r²SCAN+rVV10 with HSE06 band edges predicts that Ga vacancy in Ga4SbAs3 in P-43m (in the growth that favours it most) (remark: further charges may be stable) has an E_f(q = +3, EF = E_VBM) of 2.71 eV, an E_f(q = +2, EF = E_VBM) of 2.88 eV, an E_f(q = +1, EF = E_VBM) of 2.65 eV, an E_f(q = -1, EF = E_VBM) of 2.87 eV, an E_f(q = -2, EF = E_VBM) of 3.32 eV and an E_f(q = -3, EF = E_VBM) of 4.14 eV.

HSE06 gives the (0001) surface of MnZr(BO3)2 in R-3 (ending in half a plane of Mn over BO3, from the bulk band edges) an ionisation energy of 5.69 eV.